Task: estimate the r2SCAN meta-GGA result for CaFe2O4-type BaDy2O4.
Answer: dimensionless Fröhlich coupling strength for electrons 2.35, binding energy of the electron polaron 152 meV, electron polaron mass 1.1 m_e, hole polaron coupling constant (Froehlich alpha) 4.64, polaronic binding energy of a hole 312 meV and mean energy of the longitudinal polar phonons 63 meV

Task: estimate the r2SCAN+rVV10 and r2SCAN result for TiGeTe4 in Cmc21 (remark: signs depend on the cell's orientation).
Answer: e15 component of the piezoelectric stress tensor 0.20 C/m², e24 component of the piezoelectric stress tensor 0.27 C/m², e31 component of the piezoelectric stress tensor -0.04 C/m², e32 component of the piezoelectric stress tensor 0.24 C/m² and e33 component of the piezoelectric stress tensor 0.17 C/m²

Q: What does r2SCAN meta-GGA give for Sc5GeS4 in I4/m?
A: The resistivity temperature coefficient α at 300 K is 0.38 % per K, the specific electrical resistance at 77 K is 2.8 μΩ cm, the electrical resistivity ρ at 300 K of a 8 nm wire oriented along the most favourable of the three axes is 34 μΩ cm, the current-weighted MFP at 300 K is 5.8 nm, the Drude lifetime τD at T = 300 K is 8.6 fs and the electronic thermal conductivity from the Wiedemann–Franz law at 300 K is 30 W m⁻¹ K⁻¹.

Task: estimate the r2SCAN + spin-orbit coupling result for conduction electrons in Ba3Lu2O6 in I4/mmm.
Answer: Seebeck coefficient at 600 K and a carrier concentration of 1e+18 cm⁻³ -605 uV/K, Seebeck coefficient at 600 K and a carrier concentration of 1e+19 cm⁻³ -406 uV/K, Seebeck coefficient at 600 K and a carrier concentration of 1e+20 cm⁻³ -209 uV/K and Seebeck coefficient at 600 K and a carrier concentration of 1e+21 cm⁻³ -43 uV/K